Calculated properties

Q: What does GFN1-xTB (tight binding) give for YInGa4N6 in #8?
A: The Hill-averaged shear modulus GH is 30.79 GPa, the VRH Young's modulus is 83.16 GPa, the Hill-averaged Poisson ratio is 0.350, the polycrystalline longitudinal sound velocity is 4.640 km/s, the polycrystalline shear wave velocity is 2.228 km/s and the Debye temperature ΘD from the average sound velocity is 320.1 K.

Task: estimate the rigid-ion Morse (force field) result for ordered Ge0.5Si0.5O2 in #65.
Answer: Hill-averaged shear modulus GH 150.4 GPa, VRH Young's modulus 385.6 GPa, Hill-averaged Poisson ratio 0.282, polycrystalline longitudinal sound velocity 9.816 km/s, polycrystalline shear wave velocity 5.409 km/s and Debye temperature ΘD from the average sound velocity 867.1 K

Q: What does PET-OMAD-S (machine-learned potential) give for Ru5CuAl6 in #65?
A: The Hill-averaged shear modulus GH is 101.0 GPa, the VRH Young's modulus is 256.6 GPa, the Hill-averaged Poisson ratio is 0.270, the polycrystalline longitudinal sound velocity is 6.449 km/s, the polycrystalline shear wave velocity is 3.620 km/s and the Debye temperature ΘD from the average sound velocity is 508.6 K.

Q: What does SevenNet-l3i5 (machine-learned potential) give for TiMo in #221?
A: The Hill-averaged shear modulus GH is 47.04 GPa, the VRH Young's modulus is 131.3 GPa, the E − E(Cmmm) is -121.1 meV atom⁻¹, the Hill-averaged Poisson ratio is 0.396, the polycrystalline longitudinal sound velocity is 6.027 km/s and the polycrystalline shear wave velocity is 2.500 km/s.

Q: What does DFT (PBE) give for Sc3LaO6 in #146?
A: The Hill-averaged shear modulus GH is 67.23 GPa, the VRH Young's modulus is 174.9 GPa, the elastic constant C11 is 270.6 GPa, the elastic constant C12 is 127.7 GPa and the elastic constant C13 is 89.20 GPa.

Task: estimate the PET-OMat-S (machine-learned potential) result for Sn3CGe2 in P3m1.
Answer: Hill-averaged shear modulus GH 28.16 GPa, VRH Young's modulus 71.78 GPa, elastic constant C11 88.25 GPa, elastic constant C12 35.37 GPa, elastic constant C13 29.17 GPa and elastic constant C33 115.3 GPa

Task: estimate the DFT (PBEsol) result for wurtzite gallium monoarsenide in #186.
Answer: Hill-averaged shear modulus GH 40.15 GPa, VRH Young's modulus 100.1 GPa, E − EZB 12.30 meV atom⁻¹, Hill-averaged Poisson ratio 0.246 and Vickers hardness HV from an empirical formula 6.063 GPa
Experimentally, GaAs (F-43m) has a Young's modulus of 119 GPa (single crystal), a Poisson's ratio of 0.24 and a Knoop hardness of 750 kgf/mm² (300 K). Experimentally, GaAs (phase not stated) has a shear modulus of 46.6 GPa (isotropic average).

Task: estimate the DFT (PBEsol) result for ordered AlP0.5As0.5 in #156 (on the lattice of Ga2PAs).
Answer: Hill-averaged shear modulus GH 42.62 GPa, VRH Young's modulus 109.3 GPa, elastic constant C11 149.2 GPa, elastic constant C12 55.59 GPa and elastic constant C13 46.12 GPa

Q: What does DFT (PBEsol) give for trilithium arsenide in #225?
A: The Hill-averaged shear modulus GH is 33.64 GPa, the VRH Young's modulus is 79.11 GPa, the elastic constant C11 is 59.81 GPa, the elastic constant C12 is 31.09 GPa and the elastic constant C44 is 58.77 GPa.

Task: estimate the MACE-MPA-0 (machine-learned potential) result for Ru5GeSi2 in #10.
Answer: Hill-averaged shear modulus GH 102.5 GPa, VRH Young's modulus 273.6 GPa, Hill-averaged Poisson ratio 0.335, polycrystalline longitudinal sound velocity 6.489 km/s, polycrystalline shear wave velocity 3.236 km/s and Debye temperature ΘD from the average sound velocity 454.6 K

Task: estimate the SevenNet-0 (machine-learned potential) result for Zn2Ga2O5 in #194.
Answer: Hill-averaged shear modulus GH 45.35 GPa, VRH Young's modulus 124.0 GPa, elastic constant C11 215.8 GPa, elastic constant C12 150.4 GPa, elastic constant C13 100.9 GPa and elastic constant C33 266.8 GPa

Q: What does DFT (PBE) give for wurtzite aluminium antimonide (on the lattice of GaSb)?
A: The Hill-averaged shear modulus GH is 28.52 GPa, the VRH Young's modulus is 72.06 GPa, the elastic constant C13 is 24.03 GPa, the elastic constant C33 is 106.6 GPa and the elastic constant C44 is 23.11 GPa.
Experiment gives unstrained AlSb (F-43m) a shear modulus of 32.5 GPa (isotropic average). Experiment gives unstrained AlSb (zincblende, F-43m) a Young's modulus of 79.4 GPa (isotropic polycrystal average).

Task: estimate the DFT (LDA) result for ScBN2 in #123.
Answer: Hill-averaged shear modulus GH 140.8 GPa, VRH Young's modulus 350.5 GPa, elastic constant C11 492.3 GPa, elastic constant C12 56.44 GPa, elastic constant C13 145.2 GPa and elastic constant C33 383.9 GPa

Task: estimate the MACE-MPA-0 (machine-learned potential) result for B1 cerium monosulfide (on the lattice of LaS).
Answer: Hill-averaged shear modulus GH 35.97 GPa, VRH Young's modulus 86.73 GPa, elastic constant C11 130.3 GPa, elastic constant C12 8.52 GPa, elastic constant C44 24.92 GPa and Hill-averaged Poisson ratio 0.206

Task: estimate the PET-OMAD-S (machine-learned potential) result for rhombohedral caesium germanium chloride in #160 (on the lattice of CsGeBr3).
Answer: Hill-averaged shear modulus GH 4.75 GPa, VRH Young's modulus 10.76 GPa, elastic constant C11 11.12 GPa, elastic constant C12 1.39 GPa, elastic constant C13 2.52 GPa and elastic constant C33 8.87 GPa

Task: estimate the EAM (force field) result for CoPdNi in P3m1.
Answer: Hill-averaged shear modulus GH 55.82 GPa, VRH Young's modulus 150.1 GPa, elastic constant C11 254.7 GPa, elastic constant C12 122.7 GPa, elastic constant C13 104.6 GPa and elastic constant C33 268.8 GPa

Q: What does spline MEAM (force field) give for R8 elemental silicon in #148 (remark: doubtful)?
A: The Hill-averaged shear modulus GH is 83.36 GPa, the VRH Young's modulus is 214.1 GPa, the E − E(Cmcm) is -35.09 meV atom⁻¹, the Hill-averaged Poisson ratio is 0.284, the Vickers hardness HV from an empirical formula is 12.59 GPa and the polycrystalline longitudinal sound velocity is 10.10 km/s.
Experiment gives Si (Fd-3m) a shear modulus of 66.2 GPa, a Young's modulus of 161 GPa (polycrystal), a Poisson's ratio of 0.23 (substrate) and a longitudinal speed of sound of 8.97 km/s. Experiment gives Si (cubic, Fd-3m) a Knoop hardness of 1150 kgf/mm² (298 K).

Task: estimate the PET-OMAD-S (machine-learned potential) result for Zn6PAs3 in R-3m.
Answer: Hill-averaged shear modulus GH 19.71 GPa, VRH Young's modulus 54.17 GPa, elastic constant C11 98.80 GPa, elastic constant C12 61.39 GPa, elastic constant C13 52.63 GPa and elastic constant C33 114.5 GPa

Q: What does PET-OMAD-S (machine-learned potential) give for NaTl-type LiZn?
A: The Hill-averaged shear modulus GH is 27.67 GPa, the VRH Young's modulus is 69.45 GPa, the elastic constant C11 is 63.04 GPa, the elastic constant C12 is 39.35 GPa, the elastic constant C44 is 48.25 GPa and the Hill-averaged Poisson ratio is 0.255.

Task: estimate the DFT (PBEsol) result for Al3PAsSb in Cm.
Answer: Hill-averaged shear modulus GH 36.97 GPa and VRH Young's modulus 94.13 GPa

Task: estimate the SevenNet-l3i5 (machine-learned potential) result for Zn2Cd2Se3Te in Pmm2.
Answer: Hill-averaged shear modulus GH 16.95 GPa, VRH Young's modulus 45.41 GPa, Hill-averaged Poisson ratio 0.340, polycrystalline longitudinal sound velocity 3.623 km/s, polycrystalline shear wave velocity 1.784 km/s and Debye temperature ΘD from the average sound velocity 196.2 K

Q: What does PET-OMAD-S (machine-learned potential) give for cadmium(II) sulfide in #186 (on the lattice of CdSe)?
A: The Hill-averaged shear modulus GH is 19.19 GPa, the VRH Young's modulus is 48.11 GPa, the elastic constant C11 is 59.35 GPa, the elastic constant C12 is 21.51 GPa, the elastic constant C13 is 16.36 GPa and the elastic constant C33 is 65.27 GPa.
In the lab, unstrained CdS (greenockite, P63mc) shows a C12 of 50.4 GPa (single crystal, 298 K, constant electric field) and a C13 of 47.3 GPa (single crystal, 298 K). In the lab, unstrained CdS (hexagonal (6mm), P63mc) shows a C11 of 84.2 GPa (single crystal) and a C33 of 93.9 GPa (single crystal). In the lab, unstrained CdS (hexagonal, P63mc) shows a shear modulus of 15 GPa (polycrystal, 293 K) and a Young's modulus of 42 GPa (293 K, polycrystal average from single-crystal data).

Task: estimate the DFT (LDA) result for zinc-blende Si0.5Ge0.5.
Answer: Hill-averaged shear modulus GH 62.49 GPa, VRH Young's modulus 150.9 GPa, E − E(P-6m2) -7.92 meV atom⁻¹, Hill-averaged Poisson ratio 0.207 and Vickers hardness HV from an empirical formula 9.435 GPa

Task: estimate the PET-OMat-S (machine-learned potential) result for ordered Zn0.4Cd0.6S0.8Te0.2 in #119.
Answer: Hill-averaged shear modulus GH 19.35 GPa, VRH Young's modulus 51.79 GPa, elastic constant C11 85.53 GPa, elastic constant C12 28.08 GPa, elastic constant C13 45.53 GPa and elastic constant C33 70.26 GPa

Task: estimate the SevenNet-l3i5 (machine-learned potential) result for Zr7P4O8 in #2.
Answer: Hill-averaged shear modulus GH 42.61 GPa, VRH Young's modulus 113.6 GPa, Hill-averaged Poisson ratio 0.333, polycrystalline longitudinal sound velocity 5.967 km/s, polycrystalline shear wave velocity 2.987 km/s and Debye temperature ΘD from the average sound velocity 393.4 K

Q: What does SevenNet-0 (machine-learned potential) give for PdIn in #221?
A: The Hill-averaged shear modulus GH is 10.59 GPa, the VRH Young's modulus is 30.85 GPa, the elastic constant C11 is 120.8 GPa, the elastic constant C12 is 115.7 GPa, the elastic constant C44 is 24.37 GPa and the Hill-averaged Poisson ratio is 0.456.

Q: What does SevenNet-0 (machine-learned potential) give for SnSi3O8 in C2?
A: The Hill-averaged shear modulus GH is 24.57 GPa and the VRH Young's modulus is 43.52 GPa.

Q: What does PBE+D3(BJ) give for ordered ZnS0.75Te0.25 in #8?
A: The Hill-averaged shear modulus GH is 25.02 GPa and the VRH Young's modulus is 66.41 GPa.

Q: What does PET-OMat-S (machine-learned potential) give for MnFePdNi9 in #99?
A: The Hill-averaged shear modulus GH is 87.00 GPa, the VRH Young's modulus is 225.0 GPa, the elastic constant C11 is 248.9 GPa, the elastic constant C12 is 149.6 GPa, the elastic constant C13 is 145.2 GPa and the elastic constant C33 is 252.4 GPa.

Task: estimate the DFT (PBEsol) result for rock-salt silver monobromide in #225 (started as P21/m).
Answer: Hill-averaged shear modulus GH 10.51 GPa, VRH Young's modulus 29.56 GPa, total energy with respect to the NaCl-type structure 0.03 meV atom⁻¹, Hill-averaged Poisson ratio 0.406, polycrystalline longitudinal sound velocity 3.123 km/s and polycrystalline shear wave velocity 1.241 km/s
In experiments on it, the shear modulus is 8.8 GPa, the Young's modulus is 25.3 GPa, the Poisson's ratio is 0.399 (rock salt, single crystal, 300 K, Hill average of measured single-crystal constants, ultrasonic pulse) and the longitudinal speed of sound is 3.06 km/s (low temperature, LA phonon velocity near zone centre).

Q: What does GFN1-xTB (tight binding) give for ordered Ga0.8Al0.2P in #8?
A: The Hill-averaged shear modulus GH is 39.06 GPa, the VRH Young's modulus is 98.59 GPa, the Hill-averaged Poisson ratio is 0.262, the Vickers hardness HV from an empirical formula is 5.898 GPa, the polycrystalline longitudinal sound velocity is 5.936 km/s and the polycrystalline shear wave velocity is 3.371 km/s.

Task: estimate the SevenNet-0 (machine-learned potential) result for Y3Sc2GaN6 in #8.
Answer: Hill-averaged shear modulus GH 80.74 GPa, VRH Young's modulus 208.1 GPa, Hill-averaged Poisson ratio 0.289, polycrystalline longitudinal sound velocity 7.088 km/s, polycrystalline shear wave velocity 3.862 km/s and Debye temperature ΘD from the average sound velocity 544.8 K